DFT results

Q: What does r2SCAN+rVV10 give for a neutral C interstitial in Y4SnBi2 (space group I-42d) (28-atom cell)?
A: The density of states within about 0.4 eV of the Fermi energy is 0.692 states/eV per atom.

Task: estimate the mBEEF result for a V_{W}⁰ center in FInO₄W (space group C2/m, #12) (42-atom cell, from the pure elements) (remark: doubtful: it includes the strain energy of another functional's geometry).
Answer: formation energy E_f 18.06 eV